First-principles data

Experimentally, GaN (P63mc) has a formation enthalpy of -37.7 kcal/mol (N2 equilibrium pressure). With PBE+D3, we obtain for GaN (gallium mononitride) a formation energy of -0.67 eV per atom. With GGA-PBE, we obtain for ZrMo3Si8 (zirconium molybdenum silicide) (space group No. 21) (remark: doubtful: it includes the strain energy of another functional's geometry) a formation energy of -0.41 eV per atom. Calculations on InScO3 (space group R3c) with WC (remark: doubtful: it includes the strain energy of another functional's geometry) yield a formation energy of -2.66 eV per atom. With PBE+D3, we obtain for Bi4PO4Cl (space group No. 12) a formation energy of -0.79 eV per atom. Calculations on Mg5ZnSe6 (magnesium zinc selenide) (space group No. 12) with AM05 (remark: doubtful: it includes the strain energy of another functional's geometry) yield a formation energy of -1.06 eV per atom. Calculations on SmMn2Si2 (samarium manganese silicide) (space group No. 139) with LAK (remark: doubtful: it includes the strain energy of another functional's geometry) yield a formation energy of -0.23 eV per atom. Calculations on Co3IrSi4 (cobalt iridium silicide) (space group No. 146) with r²SCAN (remark: doubtful: it includes the strain energy of another functional's geometry) yield a formation energy of -0.51 eV per atom. Calculations on Ta2MoSi6 (space group I4/mmm) with r²SCAN yield a formation energy of -0.39 eV per atom.